First-principles data

r2SCAN+rVV10 run on (SF6)(F2) (space group #12) finished: calculated energy gap = 3.85 eV
HSE06 hybrid DFT run on Cu2NiSiS4 (space group #42) finished: calculated energy gap = 1.35 eV
HSE06 hybrid DFT run on GaAl3Te5 (space group #155) finished: calculated energy gap = 1.64 eV
HSE06 hybrid DFT run on CoCuAl2 (space group Fm-3m) finished: calculated energy gap = 0.00 eV
HSE06 hybrid DFT run on scandium molybdate (space group #230) finished: calculated energy gap = 5.05 eV
HSEsol run on ZnBe3Te4 (space group #215) finished: calculated energy gap = 2.58 eV
r2SCAN+U run on MnSbO4 (space group #65) finished: calculated energy gap = 1.90 eV
r2SCAN+rVV10 run on Ba8Ag2SnTe5 (space group #139) finished: calculated energy gap = 0.00 eV
HSE06 hybrid DFT run on strontium orthoarsenate (space group #166) finished: calculated energy gap = 6.15 eV
HSE06 hybrid DFT run on Dy2O2(O2) (space group #12) (remark: 4f levels left out) finished: calculated energy gap = 5.66 eV
GW (G0W0 from r2SCAN) run on CdInAsTe (space group #26), start: r²SCAN finished: calculated energy gap = 0.54 eV
HSE06 hybrid DFT run on Zr2SeS3 (space group #166) finished: calculated energy gap = 0.88 eV
HSE06+D3 run on In(OH)S (space group #36) finished: calculated energy gap = 1.87 eV
HSE06 hybrid DFT run on NaCaAsO4 (space group Cmcm) finished: calculated energy gap = 5.53 eV
HSE06 hybrid DFT run on NdPaO4 (space group #123) (remark: 4f levels left out) finished: calculated energy gap = 3.77 eV
r2SCAN meta-GGA run on RbKHfO2(O2) (space group #14) finished: calculated energy gap = 4.05 eV
HSE06 hybrid DFT run on PtSbI (space group P21/m) finished: calculated energy gap = 0.13 eV
HSE06 hybrid DFT run on BiHgO2Cl (space group #11) finished: calculated energy gap = 3.12 eV
r2SCANh run on SrBi12Sc10ZrO36 (space group #1) finished: calculated energy gap = 3.47 eV
HSE06 hybrid DFT run on Ba12SrO6(O2)7 (space group #107) finished: calculated energy gap = 2.74 eV
r2SCAN+rVV10 run on BaRh2Se4 (space group Pmmn) finished: calculated energy gap = 0.95 eV
r2SCAN+rVV10 run on Sc3SbTe3 (space group P-3) finished: calculated energy gap = 0.00 eV
HSE06 hybrid DFT run on Mn3(AsO4)2 (space group P21/c) finished: calculated energy gap = 3.25 eV
GW (G0W0 from r2SCAN) run on KB5C (space group #129) finished: calculated energy gap = 2.12 eV
HSE06 hybrid DFT run on Ag2Cu2MgCdSi2Te8 (space group #1) finished: calculated energy gap = 1.71 eV
HSE06 hybrid DFT run on HfTe4 (space group Cccm) finished: calculated energy gap = 0.28 eV
r2SCAN meta-GGA run on BaCaLuHO3 (space group Pnma) finished: calculated energy gap = 3.64 eV
HSE06 hybrid DFT run on PbSnCl2F4 (space group #8) finished: calculated energy gap = 4.94 eV
HSE06 hybrid DFT run on Ga2WN4 (space group Fd-3m) finished: calculated energy gap = 2.69 eV
HSE06 hybrid DFT run on Na2SiTeSe2 (space group Cmc21) finished: calculated energy gap = 2.85 eV
r2SCAN meta-GGA run on Nb2In4Ga (space group #127) finished: calculated energy gap = 0.00 eV
HSE06 hybrid DFT run on Fe2Ga5Al (space group #12) finished: calculated energy gap = 0.95 eV